Formula  Symmetry  Case  Theory  Remark  Result
CdSnTe$_{2}$  P4mm, #99  -  PBE  doubtful  mean magnitude of the group velocity on the Fermi surface 4.434 10⁵ m/s
ordered Mg$_{0.5}$Zn$_{0.5}$Cl$_{2}$  Cmmm, #65  -  GW (G0W0@PBE)  -  calculated lowest direct band-gap energy E$_{dir}$ 5.647 eV
ordered Ga$_{0.75}$Al$_{0.25}$  I4/mmm, #139  at 4 gigapascals  r2SCAN+rVV10  -  N(E) within ~0.2 eV of E$_{F}$ 0.386 states/eV per atom; mean magnitude of the group velocity on the Fermi surface 15.06 10⁵ m/s
HfSnCl$_{8}$  P2, #3  -1.5% axial strain in the [100] direction  PBE+D3(BJ)  doubtful  harmonic mean of the directional hole effective masses 2.518 m0